{"formula": "SiO2 on Si(001) under 1.5% biaxial tension", "case": "Si dangling bond (backed by three Si, a model of the Pb1 centre) near the interface, at a depth of 1.1 Å in the Si from interface 1", "xc": "r²SCAN", "remark": "one site in one model; the same calculation in HSE06 failed its lab check", "U_eff = E(q+1) + E(q−1) − 2E(q) at q = 0 [eV]": 1.01}
{"formula": "O_i in a-In-Zn-O (In:Zn = 1:1)", "case": "at a site where it rests at charge 0 as a peroxide ion, with O bonded to Zn at 1.99 Å, Zn at 2.16 Å, In at 2.21 Å, and O bonded to Zn at 2.12 Å, Zn at 2.19 Å, In at 2.30 Å", "xc": "HSE06", "remark": "a learned potential made the glass; not checked against measurements, and a related check on crystals missed; a single hole may be bound too weakly; one site in one model", "U_eff [eV]": -0.62}
{"formula": "N_O in amorphous In-Ga-Zn-O (In:Ga:Zn = 1:1:4)", "case": "fourfold O site in the pristine host, with Ga at 1.84 Å, Zn at 1.99 and 2.25 Å, and In at 2.18 Å", "xc": "r²SCAN", "remark": "a learned potential made the glass; not checked against measurements, and a related check on crystals missed; a single hole may be bound too weakly; one site in one model", "U_eff [eV]": 0.47}
{"formula": "peroxide state of self-trapped holes (charge +2) in amorphous In-Ga oxide with cation ratio In:Ga = 1:2", "case": "within a few Å of a VBM O site, initial bonds: O–Ga 1.85 Å, O–Ga 1.89 Å, O–Ga 1.92 Å", "xc": "DD-PBE0", "remark": "a learned potential made the glass; not checked against measurements, and a related check on crystals missed; a single hole may be bound too weakly; one site in one model", "U_eff [eV]": -0.87}
{"formula": "N_O in amorphous In-Ga-Zn-O (In:Ga:Zn = 1:1:2)", "case": "O site originally coordinated by Ga (1.83 Å) and three Zn (1.95, 1.97 and 2.05 Å)", "xc": "r²SCAN", "remark": "a learned potential made the glass; not checked against measurements, and a related check on crystals missed; a single hole may be bound too weakly; one site in one model; the holes would rather be in the valence band", "U_eff [eV]": 0.64}
{"formula": "amorphous InGaZnO4 containing an O_i defect", "case": "site whose relaxed q = 0 state is a peroxy group, bonds in Å: first O to Ga 1.91 and 2.08, second O to Zn 2.00 and In 2.17", "xc": "HSE06", "remark": "a learned potential made the glass; not checked against measurements, and a related check on crystals missed; a single hole may be bound too weakly; one site in one model; includes a lasting rearrangement of the glass; a lower form of another sort isn't counted", "U_eff [eV]": -1.12}
{"formula": "H_i near the SiO2/Si0.75Ge0.25(001) interface, Si0.75Ge0.25 coherently strained to Si", "case": "depth of 2.0 Å in amorphous SiO2 from interface 2, 1 O neighbor(s) in charge state +1, 1 H neighbor(s) in charge state -1", "xc": "HISS", "remark": "one site in one model; the defect moves or rebonds away from this site; its depth differs with its charge; the same calculation in HSE06 missed its lab check", "U_eff = E(q+1) + E(q−1) − 2E(q) at q = 0 [eV]": 0.10}
{"formula": "an As vacancy near the interface of Al2O3 on cation-terminated In0.5Ga0.5As(001)", "case": "4.8 Å into the In0.5Ga0.5As from interface 2, the lower cation-terminated (001) face of In0.5Ga0.5As against Al2O3, at a site bonded to 2 Ga + 2 In", "xc": "HSE06", "remark": "one site in one model; the defect moves or rebonds away from this site; includes a wider rearrangement of the stack; not converged with the cell's size; this method missed its lab check", "U_eff = E(q+1) + E(q−1) − 2E(q) at q = -2 [eV]": -0.18}
{"formula": "an interstitial O2 molecule in amorphous In-Zn oxide (In:Zn = 2:1)", "case": "at a site beside a void where it rests at charge 0 as a triplet O2 molecule, with O bonded to no metal, and O bonded to no metal", "xc": "r²SCAN", "remark": "a learned potential made the glass; not checked against measurements, and a related check on crystals missed; one site in one model; in a larger cell the conduction band may take its electrons", "U_eff [eV]": 0.88}
{"formula": "oxygen vacancy near the a-Al2O3/a-InGaZnO4 interface", "case": "within a-Al2O3, 4.2 Å beyond interface 2, first shell of 3 Al", "xc": "HSE06", "remark": "one site in one model; not converged with the cell's size; a lower structure may be missing; this method missed its lab check", "U_eff = E(q+1) + E(q−1) − 2E(q) at q = +1 [eV]": -1.55}
{"formula": "N on O's site in amorphous In-Ga oxide (In:Ga = 2:1)", "case": "mean over sites", "xc": "HSE06", "remark": "a learned potential made the glass; not checked against measurements, and a related check on crystals missed; a single hole may be bound too weakly", "U_eff [eV]": -0.06}
{"formula": "O_i in a-In-Zn-O (In:Zn = 1:2)", "case": "at a site where it rests at charge 0 as a peroxide ion, with O bonded to In at 2.18 Å, In at 2.23 Å, In at 2.32 Å, and O bonded to Zn at 2.02 Å, Zn at 2.05 Å, Zn at 2.27 Å", "xc": "DD-PBE0", "remark": "a learned potential made the glass; not checked against measurements, and a related check on crystals missed; a single hole may be bound too weakly; one site in one model; includes a lasting rearrangement of the glass; a lower form of another sort isn't counted", "U_eff [eV]": -1.14}
{"formula": "oxygen vacancy near the a-Al2O3/a-InGaZn4O7 interface", "case": "distance to interface 2 = 1.4 Å, in a-InGaZn4O7, nearest neighbors 2 × In, 2 × Zn", "xc": "TASK", "remark": "one site in one model; not converged with the cell's size; a lower structure may be missing; the same calculation in HSE06 missed its lab check", "U_eff = E(q+1) + E(q−1) − 2E(q) at q = +1 [eV]": -0.58}
{"formula": "near-interface V_N, Si3N4 on the polar faces of Al0.25Ga0.75N", "case": "5.8 Å into Al0.25Ga0.75N from interface 2, N-polarity (000-1) face of Al0.25Ga0.75N touching Si3N4, 2 bonds to Al and 2 to Ga", "xc": "r²SCAN", "remark": "one site in one model; the same calculation in HSE06 missed its lab check", "U_eff = E(q+1) + E(q−1) − 2E(q) at q = +2 [eV]": 0.11, "U_eff = E(q+1) + E(q−1) − 2E(q) at q = +1 [eV]": 2.64, "U_eff = E(q+1) + E(q−1) − 2E(q) at q = 0 [eV]": 0.49}
{"formula": "interstitial H near the Al2O3/Si(001) interface", "case": "7.9 Å into the Si from interface 2, the lower (001) face of Si against Al2O3, bonded to 2 Si at charge +1, bonded to 1 Si at charge -1", "xc": "HISS", "remark": "one site in one model; the same calculation in HSE06 missed its lab check", "U_eff = E(q+1) + E(q−1) − 2E(q) at q = 0 [eV]": -0.06}
{"formula": "Si(110) topped by SiO2 and then HfO2", "case": "Si dangling bond (backed by three Si, a centre of the Pb family) near the interface, top interface SiO2/Si(110), no. 1, 0.9 Å on the Si side", "xc": "TASK", "remark": "one site in one model; the same calculation in HSE06 failed its lab check", "U_eff = E(q+1) + E(q−1) − 2E(q) at q = 0 [eV]": 1.06}
{"formula": "near-interface O vacancy in the nitrided SiO2/4H-SiC system on the polar (0001) and (000-1) faces", "case": "SiO2/C-face 4H-SiC(000-1) after nitridation, within the amorphous SiO2 layer 5.4 Å from interface 2, bonded neighbors of the site: 2 Si", "xc": "r²SCAN", "remark": "one site in one model; a lower state of another sort isn't counted; not converged with the cell's size; the same calculation in HSE06 missed its lab check", "U_eff = E(q+1) + E(q−1) − 2E(q) at q = +1 [eV]": -0.50}
{"formula": "N_O in amorphous In-Ga-Zn-O (In:Ga:Zn = 3:1:2)", "case": "at an O site originally bonded to Zn at 1.94 Å, Ga at 1.95 Å, Zn at 2.06 Å, In at 2.24 Å", "xc": "HISS", "remark": "a learned potential made the glass; not checked against measurements, and a related check on crystals missed; a single hole may be bound too weakly; one site in one model; may include the glass's own relaxation", "U_eff [eV]": -1.10}
{"formula": "interstitial O2 in a-InGaZnO with In:Ga:Zn = 4:1:1", "case": "averaged over void-adjacent sites", "xc": "HSE06 (relaxed in HSE06)", "remark": "a learned potential made the glass; not checked against measurements, and a related check on crystals missed", "U_eff [eV]": 0.20}
{"formula": "interstitial H atom close to the interface between Al2O3 and 4H-SiC(0001)", "case": "4.8 Å into the 4H-SiC from interface 2, the C face, (000-1), of 4H-SiC against Al2O3, bonded to 1 C + 1 Si at charge +1, bonded to 3 Si at charge -1", "xc": "HISS", "remark": "one site in one model; the same calculation in HSE06 missed its lab check", "U_eff = E(q+1) + E(q−1) − 2E(q) at q = 0 [eV]": -1.29}
{"formula": "N on O's site in amorphous In-Ga oxide (In:Ga = 3:1)", "case": "mean over sites", "xc": "DD-PBE0", "remark": "a learned potential made the glass; not checked against measurements, and a related check on crystals missed; a single hole may be bound too weakly", "U_eff [eV]": -0.36}
{"formula": "an O vacancy near the interface of Si2N2O on Si(001)", "case": "1.8 Å into the amorphous Si2N2O from interface 2, at a site bonded to 2 Si", "xc": "TASK", "remark": "one site in one model; a lower state of another sort isn't counted; the same calculation in HSE06 missed its lab check", "U_eff = E(q+1) + E(q−1) − 2E(q) at q = +1 [eV]": 0.63}
{"formula": "S vacancy near the interface of an amorphous Al2O3 layer on a MoS2 monolayer", "case": "1.5 Å into the 2D MoS2 monolayer from interface 2, 3 Mo nearest neighbours", "xc": "TASK", "remark": "one site in one model; a nearby site is lower; a lower state of another sort isn't counted; a broken-symmetry spin state; the same calculation in HSE06 missed its lab check", "U_eff = E(q+1) + E(q−1) − 2E(q) at q = 0 [eV]": 1.34, "U_eff = E(q+1) + E(q−1) − 2E(q) at q = -1 [eV]": 0.61}
{"formula": "near-interface V_N, SiO2 on the polar faces of GaN", "case": "GaN side of interface 1, the Ga-face (0001) of GaN facing SiO2, 3.9 Å in, 4 Ga neighbours", "xc": "HISS", "remark": "one site in one model; the same calculation in HSE06 missed its lab check", "U_eff = E(q+1) + E(q−1) − 2E(q) at q = +1 [eV]": 2.54, "U_eff = E(q+1) + E(q−1) − 2E(q) at q = 0 [eV]": -0.01}